{"formula": "monoclinic Hg2B12H12", "sg": "P21/c", "xc": "r2SCAN", "average Bader charge of Hg [e]": 0.54, "average Bader charge of B [e]": 0.51, "average Bader charge of H [e]": -0.60}
{"formula": "CaAg4Ga2", "sg": "P42/mnm", "xc": "r2SCAN", "dNN(Ag–Ga) [Å]": 2.63, "dNN(Ca–Ga) [Å]": 3.22}